| Compound | Symmetry | System | Theory | Remark | Result |
|---|---|---|---|---|---|
| initially clean InP(110) after adsorption of 16.3 F atoms per nm² | - | reaction HF(g) → F(surface) + 1/2 H2(g), in-plane supercell area: 1.47 nm2 | HSE06//r2SCAN+rVV10 | r2SCAN+rVV10 missed its lab check on metals; a rebuilt layer, which a real surface needn't reach | mean reaction energy between zero coverage and this coverage -0.42 eV |
| adlayer of dmap on Ni/Si-terminated NiSi(111) | - | 1.16 nm² cell, dmap: 1-dimethylamino-2-propoxide | rev-vdW-DF2 | may be far too high, as forms that rebuild the surface were set aside | WF at 5.2 per nm² 2.32 eV; layer-averaged Bader charge of the adsorbates at a surface density of 5.2 nm⁻² -0.79 e |
| Si | - | substitutional Rh impurity (RhSi), charge 0, spin 1/2, about C3v symmetry, nucleus: Si with 4 Si at 2.35 to 2.36 Å, 5.88 Å from the atom with the most spin, mean of 3 alike | r2SCAN on HSE06 geometries | sensitive to the k-mesh; the isotropic part lacks core polarization | isotropic hyperfine constant a(²⁹Si) -8.58 MHz; axial spin-dipolar term b of the ²⁹Si A-tensor (A∥ = a_iso + 2b) -1.36 MHz |
| amorphous InGaZnO4 | - | Zn atom (with a share of the trapped electrons; neighbours O at 1.89 and 2.01 Å; nearest metal Ga at 2.48 Å; 1.63 Å from the defect) at an O vacancy (charge 0; the missing O was bonded to 1 Ga and 2 Zn; nearest metals Zn at 1.6 Å, Ga at 1.7 Å, Zn at 1.8 Å, Zn at 2.7 Å and Zn at 3.3 Å) | DFT (r2SCAN) | such values missed their lab check; a learned potential made the glass | C_Q (e²qQ/h) of ⁶⁷Zn 40.7 MHz; asymmetry ηQ of the quadrupole coupling tensor 0.31 |
| H transfer to the surface, SiHOC(CH3)(CHC(CH3)(O))* → SiOC(CH3)(CHC(CH3)(O))* + H*, on Si-terminated NiSi2(111) | - | - | r2SCAN+rVV10//rev-vdW-DF2 | not checked against measurements | surface reaction energy ΔE, each adsorbate in its own cell 0.19 eV |
| substitutional Cl at one S site next to a vacant S site in the same S plane of freestanding single-layer 2H-MoS2 | - | - | dielectric-dependent range-separated hybrid r2SCAN | such values missed their lab check | (+/0) level relative to the valence band maximum 1.11 eV; (+/0) level's depth below the conduction band minimum 1.65 eV; (+1/0) transition level referenced to vacuum -5.55 eV; (0/-) level relative to the valence band maximum 2.22 eV; (0/-) level's depth below the conduction band minimum 0.53 eV; (0/-1) transition level referenced to vacuum -4.43 eV |
| gaseous SiH2(C2H4) | - | name: (ethylene)dihydridosilicon | CCSD(T)//ωB97X-D3(BJ) | not checked against measurements; the ion is at best metastable | EA_ad (rearranged anion structure) -0.50 eV; VDE of the rearranged anion 1.21 eV |
| Pt | Fm-3m, #225 | migration of the N interstitial | r2SCAN + harmonic transition-state theory | this method missed its lab check on diffusivities; run without spin, though r2SCAN would give the crystal moments | common logarithm of the diffusion constant in m² s⁻¹ at 100 °C -30.2; common logarithm of the diffusion constant in m² s⁻¹ at 400 °C -19.5; common logarithm of the diffusion constant in m² s⁻¹ at 800 °C -14.5; effective activation energy of diffusivity, −kB d(ln D)/d(1/T), at 400 °C 1.78 eV; base-10 logarithm of the Arrhenius prefactor for diffusion in m²/s at 400 °C -6.2 |
| 2H-WS2 | P63/mmc, #194 | vacancy-C pair (VW–CS), 2H polytype, experimental lattice constants, charge state -2 | DFT (r2SCAN) | - | net Bader charge of one sulfur atom located 4.0 Å from the centre of the defect -0.74 e; net Bader charge of one tungsten atom located 4.1 Å from the centre of the defect 1.40 e; net Bader charge of one sulfur atom located 4.3 Å from the centre of the defect -0.72 e |
| amorphous multicomponent oxide with In, Ga and Zn cations in a mole ratio of 2:1:2 | - | O atom (of a hydroxyl; neighbours Zn at 2.11 Å (which has 4 O), In at 2.28 Å (5 O), In at 2.48 Å (5 O); H at 0.982 Å; 0.98 Å from the defect) at interstitial H (charge +1; as a hydroxyl; nearest metals In at 2.5 Å, Zn at 2.7 Å, In at 2.8 Å, Ga at 2.9 Å and In at 3.1 Å), smeared by 1 eV, energy axis anchored to the peak position measured for ZnO | r2SCAN with a full core hole | such values missed their lab check; a learned potential made the glass | onset energy of the oxygen K-edge NEXAFS spectrum at the 0.25 Mb level 532.63 eV; O K-edge XAS centroid (528–548 eV) 539.17 eV; energy of the 1st of 5 peaks in the oxygen K-edge X-ray absorption spectrum 534.1 eV; energy of the 2nd of 5 maxima in the oxygen K-edge X-ray absorption spectrum 537.2 eV; O K-edge photoabsorption peak location (no. 3 of 5) 539.7 eV; position of the 4th of 5 absorption peaks at the O K edge 544.3 eV |
| amorphous Ga-Zn oxide (Ga:Zn = 1:5) | - | Zn atom (with a share of the trapped electrons; neighbours O at 1.95 and 1.96 Å; H at 2.00 Å; nearest metal Zn at 2.46 Å; 1.44 Å from the defect) at an O vacancy holding one H (charge -1; as H on metal; the missing O was bonded to 4 Zn; nearest metals Zn at 1.4 Å, Zn at 1.6 Å, Zn at 1.8 Å, Zn at 2.2 Å and Zn at 3.6 Å) | HSE06 on r2SCAN geometries | such values missed their lab check; a learned potential made the glass; metals trap two of the electrons, and in HSE06 such forms are almost never as stable as charge +1 | C_Q (e²qQ/h) of ⁶⁷Zn 31.2 MHz; asymmetry ηQ of the quadrupole coupling tensor 0.60 |
| initially unpassivated aluminum (110) surface with oxygen adsorbed to an areal density of 13.3 atoms/nm² | - | in-plane supercell area: 0.90 nm2 | r2SCAN+rVV10 | a rebuilt layer, which a real surface needn't reach | pre-modification mean Bader charge of surface Al that becomes bonded to 1 added O 0.02 e; mean d(Al–Al) of intact back bonds, pre-modification, surface Al receiving 1 added O 2.823 Å; mean d(Al–Al) of intact back bonds, post-modification, surface Al with 1 added O 2.816 Å |
| F-terminated m-HfO2(-111) (18.3 F nm⁻²) | - | reaction Hf* + 4 F* + 2 H2(g) → Hf vacancy + HfH2F2(g) + 2 HF(g) at a top Hf atom (originally bonded to already come out onto the surface, 6.3 Å from its site, and has 6 F), rebuilt surface structure, A_cell = 1.31 nm² | HSE06-D3(BJ)//r2SCAN+rVV10 | r2SCAN+rVV10 missed its lab check on which materials etch; the surface has many rebuilt forms, and lower ones may exist; the surface is metastable, as it has a lower form | overall reaction energy, normalized per atom removed 6.74 eV |
| W | Im-3m | step along [1-11] on the (110) surface, unreconstructed, one layer high | RPBE on rescaled PBEsol geometries | not checked against measurements; not resolved from the numerical error | A in the step energy per length β(w) = β0 + A/w² (w = terrace width) 45 meV Å |
| third intermediate in the aqueous cleavage of the Hf-O bond of Hf(OH)3-OHf(OH)3 (a cluster model of HfO2) by HF2⁻ | - | 1 further explicit water, etchant at 1 mol/L, a path on which the metal first binds the new group; at this point: with the bond whole and a new group other than water on the metal | B3LYP-D4/C-PCM | - | Hf-O bond distance (bond to the leaving group) 2.157 Å |
| InGaZnO4:Ge (R3m, 11.1% substitution on the Ga site, [Ge] = 1.4×10²¹ cm⁻³) | - | layered Ga/Zn ordering, periodically repeated neutral impurities, r2SCAN lattice of the pure host crystal, spin-orbit coupling not included | DFT (r2SCAN) | not checked against measurements | folding-corrected band slope dE/dk at the Fermi surface relative to the undoped band's 1.01; spectral weight retained by the unfolded band at EF 97 %; Ge-derived fraction of the band at the Fermi level EF 3.7 %; projected weight of the undoped band on the atom to be replaced, at the Fermi surface 1.8 % |
| the gas-phase dissociative ionization e⁻ + Si(nPr)Cl2 → SiCl2 + nPr⁺ (rearranged) + 2 e⁻ | - | - | CCSD(T)//ωB97X-D3(BJ) | not checked against measurements | thermodynamic energy threshold E_thr at 0 K 9.19 eV |
| F on O's site in amorphous In-Zn oxide (In:Zn = 1:1) | - | - | HISS | a learned potential made the glass; not checked against measurements; some sites trap no further electrons; some of its traps are shallow in r2SCAN, and may ionise in a larger cell | site-to-site variation (standard deviation) of the +1/-1 defect level 0.58 eV |
| beta-Ga2O3 | C2/m | C on O's site next to F on O's site, charge +1, on the O site with 3 Ga at 1.84 to 1.94 Å | DFT (r2SCAN) | - | net Bader charge of one gallium atom located 2.8 Å from the centre of the defect 1.94 e; net Bader charge of one oxygen atom located 2.9 Å from the centre of the defect -1.15 e; net Bader charge of one oxygen atom located 3.0 Å from the centre of the defect -1.30 e; net Bader charge of one gallium atom located 3.1 Å from the centre of the defect 1.71 e; net Bader charge of one oxygen atom located 3.2 Å from the centre of the defect -1.31 e; net Bader charge of one gallium atom located 3.3 Å from the centre of the defect 1.89 e |
| neutral P atom interacting with a neutral Xe atom in vacuum | - | lowest state found, E(AB) − E(A) − E(B) | scalar-relativistic r2SCAN | not checked against measurements | interaction energy at a separation of 3.25 Å 0.154 eV; interaction energy at a separation of 3.5 Å 0.058 eV; interaction energy at a separation of 3.75 Å 0.015 eV |
| 4H-SiC | - | Re dopant on a Si site (ReSi), at a cubic (k) Si lattice site, total spin moment 1 μB in the +2 charge state and 2 μB in the +1 charge state | HISS | this method missed its lab check | (2+/+) level relative to the valence band maximum 0.26 eV; (2+/+) level's depth below the conduction band minimum 3.42 eV |
| product complex of the gas-phase ligand exchange Sn(N(CH3)2)4 + AlH3 → SnH(N(CH3)2)3 + AlH2(N(CH3)2) | - | multiplicity: singlet | ωB97X-D3(BJ) | - | Sn–N distance (bond broken in the reaction) 2.38 Å; Mayer bond order of the Sn–N bond broken in the reaction 0.37; Al–H distance (bond broken in the reaction) 4.02 Å; Mayer bond order of the Al–H bond broken in the reaction 0.00; r(Sn–H) for the bond made in the reaction 1.71 Å; Mayer bond order of the new Sn–H bond made by the reaction 0.95 |
| Si-doped t-HfO2 (P42/nmc) at 6.25% of cation sites, with dopants filling successive neighbouring cation planes perpendicular to the polar-phase c axis | - | σ = 0, Hf30Si2O64 supercell | hybrid DFT (HSE06) | the same calculation in r2SCAN+rVV10 missed its lab check; the tetragonal cell is distorted, and is tetragonal only on average; the cell is held, and may deform if free; linear only in small fields | average clamped static dielectric constant 33.2; smallest principal value of εr^S (static) 19.9; intermediate principal static dielectric constant at constant strain 34.4; greatest principal value of the static relative permittivity tensor at zero strain change 45.2 |
| shorted BaTiO3 FeCAP (P4mm phase, (001) orientation) with IrO2-terminated SrIrO3(001) on both sides | - | 17 cation planes thick, ending in BaO, cubic perovskite SrIrO3 strained to fit the film, abrupt single-domain model, planes counted from the interface that the polarization points away from | r2SCAN+rVV10 | not checked against measurements | average cation Bader charge in cation layer 13 1.56 e; average cation Bader charge in cation layer 14 2.30 e; average cation Bader charge in cation layer 15 1.56 e; average cation Bader charge in cation layer 16 2.29 e; average cation Bader charge in cation layer 17 1.56 e |
| Si–Si bond rupture in aqueous medium with F⁻ as the etching species (silicon represented by the cluster Si(OH)3–SiH3) | - | 1 further explicit water, etchant at 1 mol/L, associative path | ωB97M-V/SMD//B3LYP-D4 | this method missed its lab check; with so few waters the separated reactants lie too high, so the etchant seems too reactive | electronic energy of the pre-reaction complex with respect to the separated reactants -61.9 kJ mol⁻¹; ΔE‡_el (separated reactants → TS1, Si-F bond formation) -52.1 kJ mol⁻¹; electronic energy of the adduct intermediate relative to the separated reactants -66.5 kJ mol⁻¹; electronic energy of the second transition state relative to the separated reactants (Si-Si breaks and H transfer) -39.2 kJ/mol; electronic energy of the exit-channel complex relative to the separated-reactant asymptote -169.7 kJ mol⁻¹ |
| dissociation of adsorbed Mo(CH3C(CH2)(CH3)N)((CH3)3CN) into Mo((CH3)3CN)* and CH3C(CH2)(CH3)N* on Mo(111) | - | - | harmonic transition-state theory on optB88-vdW//rev-vdW-DF2 | the same calculation in rev-vdW-DF2 missed its lab check on barriers | log10 of the forward rate constant in s⁻¹ at 200 °C 0.0; log10 of the forward rate constant in s⁻¹ at 300 °C 2.3; log10 of the forward rate constant in s⁻¹ at 400 °C 3.9; lg(k_rev/s⁻¹) at 300 °C, site-normalised, unit coverages 8.1 |
| H added to a threefold-coordinated Si atom (bonded to three C) near the 4H-SiC(1-100)–SiO2 interface | - | 0.3 Å deep in the 4H-SiC, measured from interface 1 | HISS | one site in one model; shallow levels aren't counted; a lower structure may be missing | most stable charge state from the VBM to the CBM of 4H-SiC 0.00 e |
| amorphous HfSiO4 | - | one He atom, at one cell's bottleneck, in a ring of 2 Hf, 4 Si and 6 O atoms, centred 1.93 Å from the nearest atom of the undisturbed glass, closest contact He to O 2.18 Å, at the transition state | r2SCAN+rVV10 | a learned potential made the glass | QTAIM charge of He -0.02 e; max. glass-atom displacement 0.26 Å; glass strain energy 0.13 eV |
| neutral B atom interacting with a neutral Se atom in vacuum | - | lowest-energy state found, classical scattering from the repulsive branch, as a function of c.m. collision energy | scalar-relativistic Hartree-Fock | not checked against measurements | momentum-transfer cross section at 100 eV 2.28 Å²; momentum-transfer cross section at 300 eV 1.20 Å²; momentum-transfer cross section at 1000 eV 0.535 Å²; momentum-transfer cross section at 3000 eV 0.214 Å² |
| zinc blende Si0.5Ge0.5 | F-43m, #216 | interstitial Fe atom (Fe_i), alloy with ordered site occupancy, spin-only moment 3 μ_B at charge state +1, 2 μ_B at charge state 0 | hybrid DFT (HSE06) | from an extrapolated curve; such barriers missed their lab check, and real ones can be far lower | height of the crossing point above the initial-state minimum in the configuration coordinate diagram, hole capture at q = 0 0.78 eV |
| neutral Ni atom interacting with a neutral Zr atom in vacuum | - | lowest-energy state found, classical scattering from the repulsive branch, as a function of c.m. collision energy | scalar-relativistic PBE0 | not checked against measurements | momentum-transfer cross section at 100 eV 3.65 Å²; momentum-transfer cross section at 300 eV 2.35 Å²; momentum-transfer cross section at 1000 eV 1.36 Å²; momentum-transfer cross section at 3000 eV 0.721 Å² |
| the aqueous cleavage of the Zn-O bond of Zn(OH)(H2O)2-OSn(OH)3 (a cluster model of an oxide of In, Ga, Zn or Sn, such as IGZO or ITO) by F⁻ | - | 3 further explicit waters, etchant at 1 mol/L, a path on which the metal first binds the new group | ωB97M-V/C-PCM//B3LYP-D4 | this method missed its lab check; the change with temperature is unreliable; the metal has fewer neighbors than in many solids, so may react far more easily than its film; the metal may hold too few waters; ωB97M-V's barriers on metals are below measured ones; forms with a further bridge, which can be much lower, were left out | decadic logarithm of the Eyring–Polanyi rate per bond in s⁻¹ at 80 °C with etchant at 1 mol dm⁻³ 6.5 |